In the lab, undoped HfSiO4 (amorphous) shows a band gap of 6.0 eV. According to TASK, an iridium substitutional on hafnium (Ir_Hf) in hafnon (HfSiO4) (1 in 8) (remark: doubtful) has a theoretical widest gap near the Fermi level of 1.969 eV. According to r2SCAN, a neutral palladium-on-magnesium antisite (Pd_Mg) (site 4 of 4) in Mg3Pd (space group #185) (24-atom cell, Pd-rich) has a defect formation energy of -1.09 eV. According to PET-OMat-S (machine-learned potential), Hf2TiC2(001) surface (space group #12) (17.6 Å film) has a surface energy of 1.80 J/m2. At the r2SCAN level, Hf5Fe4Cu(110) surface (space group #123) (8.7 Å film) (remark: doubtful: the cells may be in different spin or electronic states, so their differences needn't come from the stated change) shows a surface energy of 2.04 J/m2. According to PET-MAD-S 1.6 (machine-learned potential), Al substituting for In in PdZnIn4 (space group P4/mmm) (1 in 16) has a substitution energy of 0.19 eV. At the r2SCAN level, Pd10Au2In3Bi (space group #47) shows a density of 12.51 g/cm³, a mean distance to the nearest neighbour of 2.835 Å, a lattice constant a of 5.786 Å, a lattice constant b of 5.837 Å, a lattice constant c of 7.904 Å and a mean distance from In to its 12 nearest neighbours of 2.862 Å. According to r2SCAN, Sr4Sn4O11 (space group #6) has a theoretical widest gap near the Fermi level of 0.841 eV and a theoretical gap between filled and empty levels of 0.302 eV. At the r2SCAN+SOC level, SrZrPd2(110) surface (space group #123) (9.6 Å film) (remark: doubtful: it includes the strain energy of another functional's geometry) shows a surface energy of 0.88 J/m2. At the PBEsol level, a lead substitutional on gallium (Pb_Ga) (next to 1 N) in Ga7AlN5As3 (space group #156) (1 in 14) (remark: doubtful: the cell isn't fully relaxed) shows a density of states within about 0.4 eV of the Fermi level of 0.105 states/eV per atom. At the HSE06 level, RbSn2Cl5 (space group Fmmm) shows a theoretical widest gap near the Fermi level of 3.914 eV and a theoretical gap between filled and empty levels of 3.914 eV. At the optB86b-vdW level, a neutral titanium-on-tantalum antisite (Ti_Ta) in Sr2TiTaO6 (space group #225) (40-atom cell, from the pure elements) (remark: doubtful: it includes the strain energy of another functional's geometry) shows a defect formation energy of -1.38 eV. According to HSE06, a nitrogen substitutional on oxygen (N_O) (site 1 of 4) in MgZn3O4 (space group #26) (6.25% N) has a theoretical gap between filled and empty levels of 1.822 eV, a net spin moment of the cell of 1 μB and a largest spin moment on one atom of 0.554 μB. According to r2SCAN, Y2Ge5 (space group #59) has a volume of 21.0 Å³/atom. At the r2SCAN level, GaSn2Sb (space group #122) shows a density of states within about 0.4 eV of the Fermi level of 0.063 states/eV per atom. According to r2SCAN+D3(BJ), a zinc substitutional on cadmium (Zn_Cd) (site 3 of 3) in MgCd6Te7 (space group #8) (1 in 12) (remark: doubtful: it includes the strain energy of another functional's geometry) has a substitution energy of 0.07 eV. According to PBEsol, a neutral Se vacancy (site 5 of 6) in a sheet of TiSnSSe3 (36-atom cell) has a density of states within about 0.4 eV of the Fermi level of 0.235 states/eV per atom. According to HSE06, Pd4Ag3 (space group #71) has a theoretical band gap of 0.00 eV. According to BLYP, the (110) surface of Ti3RhZn2 (space group P4mm) (4.4 Å film) has a work function of 3.23 eV. According to HISS, a tin substitutional on arsenic (Sn_As) in Sr5Si2As (space group #69) (1 in 4) has a density of states within about 0.4 eV of the Fermi level of 0.235 states/eV per atom. According to PBEsol, Hg2SSe(110) surface (space group #122) (12.7 Å film) has a surface energy of 0.22 J/m2. According to HSE06, Hf2ZrRhAu2Al3 (space group #38) has a density of states within about 0.4 eV of the Fermi level of 0.384 states/eV per atom. According to r2SCAN-L, a bismuth substitutional on silicon (Bi_Si) in Y2Pd5Si2 (space group #123) (1 in 8) (remark: doubtful: it includes the strain energy of another functional's geometry) has a substitution energy of 1.98 eV. At the r2SCAN+SOC level, the (11-20) surface of CaLa2P (space group R-3m) (6.0 Å film) shows a density of states within about 0.2 eV of the Fermi level of 1.451 states/eV per atom. According to HISS, Ge5S2SeTe2(010) surface (space group #8) (5.9 Å film) (remark: doubtful: it includes the strain energy of another functional's geometry) has a surface energy of 0.26 J/m2. At the PET-OMat-S (machine-learned potential) level, a platinum substitutional on indium (Pt_In) (site 2 of 2) in 3R-InSe (1 in 14) (remark: doubtful: it includes the strain energy of another functional's geometry) shows a substitution energy of 1.90 eV. At the PBEsol level, a selenium substitutional on tellurium (Se_Te) in Pd6SnTe2 (space group #157) (1 in 12) shows a density of states within about 0.4 eV of the Fermi level of 0.435 states/eV per atom. According to PBEsol+SOC, VCr2Pt8(001) surface (space group #71) (5.8 Å film) has a net moment of 0.63 μB/atom. At the PBEsol level, In2AlP3(010) surface (space group #8) (12.2 Å film) shows a surface energy of 0.82 J/m2. According to optB88-vdW, TaPd2(001) surface (space group #139) (8.4 Å film) has a surface energy of 2.21 J/m2. According to TM, Sc3GaN4 (space group #65) has a theoretical widest gap near the Fermi level of 0.559 eV and a theoretical gap between filled and empty levels of 0.559 eV. At the BLYP level, Cu4Pd2AuSn (space group #38) (remark: doubtful: it includes the strain energy of another functional's geometry) shows an energy of mixing from Cu6AuSn and Pd6AuSn in the P-6m2 structure of -73.44 meV/atom. At the r2SCAN+rVV10 level, Sc2Co3Ga(10-10) surface (space group #194) (8.6 Å film) (remark: doubtful: it includes the strain energy of another functional's geometry) shows a surface energy of 2.13 J/m2.